Ti2Ni (I4/mmm); MACE-MPA-0 (machine-learned potential); min. optical phonon freq. at Γ (imag. as negative) 153.4 cm-1
In4N2AsSb (Pmm2); HSE06; min. optical phonon freq. at Γ (imag. as negative) 48.90 cm-1
Mg4ZnS2Se3 (Imm2); PBEsol; min. optical phonon freq. at Γ (imag. as negative) 48.66 cm-1; orientationally averaged electronic relative permittivity εr,∞ 4.920; direction-averaged n(0) 2.218
GaAlAsSb (R3m), +4.5% shear strain between [11-20] and [0001]; PET-OMat-S (machine-learned potential); min. optical phonon freq. at Γ (imag. as negative) 37.47 cm-1
ordered BeS0.5Se0.5 (P-4m2), at 1.5 GPa; PBEsol; min. optical phonon freq. at Γ (imag. as negative) 179.5 cm-1
SnSTe (P63mc); r2SCAN+rVV10; min. optical phonon freq. at Γ (imag. as negative) 25.07 cm-1
ordered Al1.5Ga0.5O3 (Pc); r2SCAN; min. optical phonon freq. at Γ (imag. as negative) 171.6 cm-1; orientationally averaged electronic relative permittivity εr,∞ 3.433; direction-averaged n(0) 1.853
CuSc3N2S2 (P-4m2); PBEsol; min. optical phonon freq. at Γ (imag. as negative) 56.91 cm-1